First-principles data

Task: estimate the B3PW91 result for PtSSe [R-3m].
Answer: computed maximum gap around the Fermi energy 1.066 eV and computed E_LUMO − E_HOMO 1.066 eV